Computed values

Formula  Functional  r(Ca-F), leaving ligand, reactant geometry [Å]  Total Mayer-Wiberg bond order to the leaving ligand  Inverse compliance constant of the breaking bond [N/m]  Bader charge of the leaving ligand in the reactant [e]  D_e to unrelaxed fragments [kJ mol⁻¹]
gas-phase reaction CaF2 → CaF + F  PBE0-D3(BJ)  1.987  0.29  225  -0.83  572